α-cristobalite SiO2(101) with 4.9 single silanols per nm², etch step (*O)2SiF2 + HBr(g) → (*O)SiBrF2 + *OH (HBr breaking the Si-O back bond; once the site has reacted with 1 HF), 1.63 nm² cell by HSE06-D3(BJ)//r²SCAN+rVV10 -> calculated E$_g$ of the thin slab before reaction, surface states included 7.72 eV, vacuum-aligned HOMO level of the starting slab -9.14 eV, E$_{LUMO}$ (slab, before reaction, vs. vacuum) -1.41 eV, calculated gap between the highest occupied and lowest unoccupied levels of the thin slab at the TS, including surface states 5.92 eV, calculated thin-slab energy gap with the products still on the surface, taking surface states into account 7.16 eV
amorphous InGaZnO$_4$ cooled from the melt at 3 K/ps, H atom (of a hydroxyl; nearest O at 0.987 and 2.00 Å; its O has Zn at 2.01 Å (which has 4 O), In at 2.28 Å (6 O), In at 2.30 Å (5 O)) at interstitial H (charge +1; as a hydroxyl; nearest metals Zn at 2.4 Å, In at 2.6 Å, In at 2.7 Å, Zn at 2.9 Å and Zn at 3.0 Å) by HSE06 on r²SCAN geometries (remark: such values missed their lab check, which had only other elements; a learned potential made the glass) -> NQCC C_Q for ²H 0.236 MHz, asymmetry parameter of the nuclear quadrupole interaction 0.04
Ru(0001) (clean surface), reaction Ru(tmm)(CO)3 → Ru(tmm)(CO)2* + CO* (Ru(tmm)(CO)3 = tricarbonyl(trimethylenemethane)ruthenium) at a full inhibitor layer of (dimethylamino)trimethylsilane (bound by SiMe3(NMe2) → SiC5H14N* + ½ H2; 1.9 per nm²), 1.57 nm² cell by r²SCAN+rVV10 (remark: the inhibitors move aside, over an unknown barrier) -> smaller reactive Ru-C separation at the transition state 1.87 angstrom, d$_{long}$(Ru-C) of the reacting pairs at the TS 2.77 angstrom, reacting ruthenium–ruthenium internuclear distance in the activated complex 3.04 angstrom
hafnia in Pca2$_1$, No. 29, N–vacancy pair moving on the O sublattice, path: the lowest for long-range travel along one line, charge +1 by DFT (PBEsol) (remark: a rival form or path lies close; not checked against measurements) -> lowest principal component of the activation elastic dipole tensor, transition state minus the orientation average of the ground state (positive if the crystal expands) -12.1 eV, intermediate principal value of the saddle-point elastic dipole tensor relative to the orientation-averaged ground state (positive = expansive) 7.8 eV, largest principal value of the saddle-point elastic dipole tensor relative to the orientationally averaged ground-state dipole tensor (positive for lattice expansion) 11.2 eV